Simulation summary

compound & symmetry & method & Ca 3d PDOS at EF (states/eV/Ca atom) & Ir 5d PDOS at EF (states/eV/Ir atom) & Ga 4s PDOS at EF (states/eV/Ga atom) & Ga 4p PDOS at EF (states/eV/Ga atom) \\
\hline
Ca2Ir3Ga5 & Ibam, no. 72 & r2SCAN & 0.33 & 0.54 & 0.041 & 0.42 \\